With SevenNet-l3i5 (machine-learned potential), we obtain for tetragonal AgCu (space group P4/mmm) a compression modulus of 118 GPa.